{"compound": "missing Si atom near the interface of SiO2 with Si(001) (model 3)", "system": "4.8 Å on the Si side of interface 2, site bonded to 4 Si atoms", "method": "TASK", "remark": "one site in one model; a nearby site is lower; a lower state of another sort isn't counted; not converged with the cell's size; the same calculation in HSE06 missed its lab check", "effective correlation energy U for defect charge q = +1 [eV]": 0.22}
{"compound": "SiO2 (amorphous, OH surface density 4.1/nm²)", "system": "etch step (*O)3SiF + H2(g) → (*O)2SiHF + *OH (H2 breaking the Si-O back bond), cleavage of the 1.63 Å bond of the Si initially coordinated by F at 1.58 Å and O at 1.60, 1.61 and 1.63 Å, cell area 1.45 nm²", "method": "transition-state theory on r2SCAN+rVV10", "remark": "this method missed its lab check on barriers; one patch of a glass that a learned potential made; one site of one small amorphous model; the reference surface relaxed to a lower form; the surface is metastable, as it has a lower form", "log10 of the forward rate per vacant site (s⁻¹) from the gas at a reactant partial pressure of 1 Torr and 25 °C": -36.5, "log10 of the forward rate per vacant site (s⁻¹) from the gas at a reactant partial pressure of 1 Torr and 250 °C": -19.2, "log10 of the forward rate per vacant site (s⁻¹) from the gas at a reactant partial pressure of 1 Torr and 600 °C": -10.1}
{"compound": "the gas-phase ion-pair formation e⁻ + SiHBrI2 → SiHI2⁺ + Br⁻ + e⁻", "method": "PBE0-D3(BJ)//ωB97X-D3(BJ)", "remark": "not checked against measurements", "thermochemical onset at 0 K [eV]": 7.87}
{"compound": "gas-phase dissociative electron attachment e⁻ + BH(OiPr) → BH + OiPr⁻", "method": "CCSD(T)//ωB97X-D3(BJ)", "remark": "not checked against measurements", "thermochemical onset at 0 K [eV]": 3.25}
{"compound": "amorphous HfO2 with 6.7 OH per 100 Å² of surface", "system": "reaction SiMe2(NMe2)2 → SiMe2(NMe2)* + NMe2* (SiMe2(NMe2)2 = bis(dimethylamino)dimethylsilane), 1.19 nm² of surface per supercell", "method": "HSE06-D3(BJ)//r2SCAN+rVV10", "remark": "not checked against measurements; one patch of a glass that a learned potential made; other bonds change too", "reaction energy before product desorption, relative to the separated reactants, with the surface annealed [eV]": -0.94}
{"compound": "gaseous MoO2I2", "system": "name: diiododioxomolybdenum", "method": "ωB97X-D3(BJ)", "Mo Hirshfeld charge [e]": 0.75, "partial charge per O atom (Hirshfeld) [e]": -0.30, "partial charge per I atom (Hirshfeld) [e]": -0.08}
{"compound": "ordinary-density a-SiO2 from a bond-switching model, with one extra Cu atom", "system": "net charge 0, mean of per-cell minimum-energy sites", "method": "r2SCAN", "remark": "not checked against measurements; the glass is a bond-switching model", "insertion energy relative to bulk Cu [eV]": 3.57, "solution energy relative to an isolated Cu atom [eV]": -0.33}
{"compound": "gas-phase dissociation CF3CH=CHF⁺ → CF3CHCF + H⁺", "system": "parent molecule: (E)-1,3,3,3-tetrafluoropropene", "method": "ωB97M-V//ωB97X-D3(BJ)", "remark": "not checked against measurements", "0 K dissociation energy [eV]": 7.64}
{"compound": "clean RuAl(110) slab", "system": "Cl atom (bonded to Si; one of 2 alike) of intact adsorbed SiCl2, adsorbate coverage of 1.00 per nm²", "method": "r2SCAN ΔSCF on r2SCAN+rVV10 geometries", "remark": "not checked against measurements; at best metastable, as a reacted form is lower", "chemical shift of the chlorine 2p3/2 binding energy relative to chlorine bonded to silicon in SiCl2 vapour, corrected by adding the work function of the adsorbate-free surface [eV]": -2.96, "initial-state part of BE(Cl 2p3/2) + Φ(adsorbate-free surface) − BE(2p3/2 of Si-bonded Cl in SiCl2 gas) [eV]": -0.52, "screening term in ΔEB(Cl 2p3/2) relative to Si-bound Cl in SiCl2(g), with the adsorbate-free work function φ added to the Fermi-referenced EB [eV]": -2.44}
{"compound": "clean (0001) facet of Ru", "system": "reaction HfCp(NMe2)3 → C11H22HfN3* + H* (by C-H scission; HfCp(NMe2)3 = (cyclopentadienyl)tris(dimethylamido)hafnium) at a full inhibitor layer of iodoethane (bound by EtI → C2H4* + I* + ½ H2; 2.5 per nm²), at a gas pressure of 10 Pa, in a 1.57 nm² simulation cell", "method": "transition-state theory on r2SCAN+rVV10", "remark": "not checked against measurements; a product has no bond to the surface, and might desorb; an unconfirmed saddle; with estimated vibrations", "log10(k_rev/s⁻¹) at 250 °C": 10.8}
{"compound": "SrCu2Sb2", "space_group": "P4/nmm", "system": "r2SCAN structure", "method": "PBEsol", "areal ballistic conductance for transport normal to the (001) plane [×10¹⁵ S/m²]": 0.190, "areal ballistic conductance for transport normal to the (100) plane [×10¹⁵ S/m²]": 0.477, "areal ballistic conductance for transport normal to the (110) plane [×10¹⁵ S/m²]": 0.419, "areal ballistic conductance for transport normal to the (101) plane [×10¹⁵ S/m²]": 0.450, "areal ballistic conductance for transport normal to the (111) plane [×10¹⁵ S/m²]": 0.410}
{"compound": "amorphous carbon-doped silicon oxide (SiCOH) with a methyl/Si molar ratio of one third (represented by Si30C10O55H30)", "system": "one H2 molecule", "method": "transition-state theory on PBE0-D3(BJ) on r2SCAN+rVV10 geometries", "remark": "not checked against measurements; the glass is a bond-switching model; uncertain by an order of magnitude or more; a real film may be far more permeable; in some cells the gas only turns or shifts at the saddle, or the top is approximate, as no saddle converged", "5-cell median of log₁₀ permeability at 25 °C in the dilute limit, with permeability in mol·m/(m²·s·Pa)": -16.1, "5-cell median of log₁₀ permeability at 200 °C in the dilute limit, with permeability in mol·m/(m²·s·Pa)": -14.6, "5-cell median of log₁₀ permeability at 400 °C in the dilute limit, with permeability in mol·m/(m²·s·Pa)": -13.9}